DFT results

| crystal | space group | case | functional | remark | surface energy [J/m2] |
|---|---|---|---|---|---|
| (100)-oriented Fe₂PdNi₂ surface | P4/mbm | 6.7 Å thick film | DFT (r2SCAN) | doubtful: it includes the strain energy of another functional's geometry | 2.06 |
| (010)-oriented TiFeSi surface | Pnma | 3.9 Å thick film | MACE-MPA-0 (machine-learned potential) | - | 2.36 |
| (110)-oriented Sc₂IrAg surface | Fm3̄m | 4.6 Å thick film | hybrid DFT (HSE06) | doubtful: it includes the strain energy of another functional's geometry | 1.26 |
| RuAl2 | I4/mmm | (101) surface, 8.8 Å film | DFT-PBEsol | - | 2.47 |
| (110)-oriented K₃Sb₂ surface | C2/c | 19.3 Å thick film | r2SCAN+rVV10 | - | 0.27 |
| BaTiS4 | C2/c | (001) surface, 8.3 Å film | hybrid DFT (HSE06) | - | 0.27 |
| (110)-oriented Ga₂SnTe surface | I4̄2d | 8.7 Å thick film | PET-OMat-S (machine-learned potential) | - | 0.37 |
| (112̄0)-oriented Ta₃WC₃ surface | R3m | 4.6 Å thick film | r2SCAN+SOC | doubtful: it includes the strain energy of another functional's geometry | 3.27 |
| (101̄1)-oriented Yb₅Si₃ surface | P6₃/mcm | 11.9 Å thick film | hybrid DFT (HSE06) | doubtful: it includes the strain energy of another functional's geometry | 0.62 |
| (112̄0)-oriented Cd₃S₂Te surface | P3m1 | 10.7 Å thick film | hybrid DFT (HSE06) | - | 0.25 |
| (112̄0)-oriented Hg₃ZnTe₄ surface | R3m | 6.8 Å thick film | PBEsol+D3 | doubtful: it includes the strain energy of another functional's geometry | 0.44 |
| (001)-oriented YAl surface | Cmcm | 6.6 Å thick film | DFT (LDA) | doubtful: it includes the strain energy of another functional's geometry | 1.31 |
| LaPdGe2Si | I4mm | (100) surface, 11.1 Å film | DFT-PBEsol | - | 1.05 |
| (112̄0)-oriented CsGaBiH surface | P3m1 | 6.8 Å thick film | hybrid DFT (HSE06) | doubtful: it includes the strain energy of another functional's geometry | 0.27 |
| (100)-oriented AgTl₃Te₂ surface | P2₁/c | 9.9 Å thick film | PET-OMAD-S (machine-learned potential) | - | 0.25 |
| (001)-oriented BaPdGa surface | P2₁3 | 10.2 Å thick film | hybrid DFT (HSE06) | doubtful: it includes the strain energy of another functional's geometry | 0.69 |
| (010)-oriented Sc₅BiTe₄ surface | Immm | 11.7 Å thick film | DFT-PBEsol | - | 0.33 |
| Ga2PAs | P21/m | (010) surface, 5.9 Å film | hybrid DFT (HSE06) | - | 0.85 |
| (100)-oriented Bi₂Se₃ surface | P2₁/m | 7.2 Å thick film | DFT-PBEsol | - | 0.13 |
| (001)-oriented ε-Cu₃Sn surface | Pmmn | 14.3 Å thick film | PET-OMAD-S (machine-learned potential) | - | 0.86 |
| (112̄0)-oriented PtAgCu₅Al surface | R3m | 4.2 Å thick film | PET-OMat-S (machine-learned potential) | - | 1.25 |
| (010)-oriented HfCo₆Ga₅ surface | Cmmm | 12.2 Å thick film | DFT (r2SCAN) | - | 1.48 |
| (110)-oriented TiTaNbRh surface | P4mm | 6.7 Å thick film | mBEEF | doubtful: it includes the strain energy of another functional's geometry | 2.29 |
| (110)-oriented LaTa₂Ru₃ surface | P4/mmm | 6.6 Å thick film | hybrid DFT (HSE06) | doubtful: it includes the strain energy of another functional's geometry | 2.17 |